* O-vacancy–2H complex near the Al$_2$O$_3$/In$_{0.5}$Ga$_{0.5}$As(001) interface, In$_{0.5}$Ga$_{0.5}$As cation-terminated, 0.1 Å into the In0.5Ga0.5As from interface 1, the upper cation-terminated (001) face of In0.5Ga0.5As against Al2O3: TASK (remark: one site in one model; one charge is only metastable; the same calculation in HSE06 missed its lab check) transition level above valence band of In0.5Ga0.5As (+1/0) -0.18 eV